{"compound": "tetragonal Al2BiAs", "space_group": "I-42d", "system": "neutral aluminum vacancy", "method": "r2SCAN+rVV10", "M_tot(with vacancy) − M_tot(pristine) [Bohr magnetons]": 0.00}
{"compound": "VTe7S8O32", "space_group": "P1", "method": "DFT-r2SCAN", "remark": "the magnetic order is undecided", "magnetization M [μB per atom]": 0.02}
{"compound": "Cu3Au-type PaIr3", "method": "r2SCAN+rVV10", "computed bandgap [eV]": 0.00}
{"compound": "Ag24MnP24S23", "space_group": "P1", "method": "DFT-r2SCAN", "remark": "the magnetic order is undecided", "magnetization M [μB per atom]": 0.07}
{"compound": "orthorhombic W2Mo3Si3", "space_group": "Ibam", "system": "(101) surface plane", "method": "DFT-r2SCAN", "E_surf [J/m²]": 2.42}
{"compound": "ZnV2O4", "space_group": "Fd-3m", "method": "DFT-r2SCAN", "remark": "the magnetic order is undecided", "magnetization M [μB per atom]": 0.00}
{"compound": "Ca8Ta11NbO38", "space_group": "P2", "method": "r2SCANh", "formation energy per atom [eV per atom]": -3.19}
{"compound": "DyPdCd2", "space_group": "Cmcm", "method": "DFT-r2SCAN", "formation energy per atom [eV per atom]": -0.60}
{"compound": "tetragonal MgHgSe2", "space_group": "P-4m2", "method": "r2SCAN+rVV10", "shear modulus μ [GPa]": 14, "Young's modulus [GPa]": 40}
{"compound": "Ta2V3C4", "space_group": "C2/m", "method": "DFT-r2SCAN", "average volume per atom [Å³ per atom]": 10.8}
{"compound": "monoclinic Y4Bi8Ta3WO28", "space_group": "P2/m", "method": "DFT-r2SCAN", "mass density [g/cc]": 8.56, "formation energy ΔEcp relative to the most competing phases [meV atom⁻¹]": 73, "cohesion energy [eV per atom]": 5.72, "DOS at EF [per eV per atom]": 0.14}
{"compound": "Cu2CdSnTeSe3", "space_group": "Cm", "method": "r2SCAN+rVV10", "average volume per atom [Å³ per atom]": 25.5}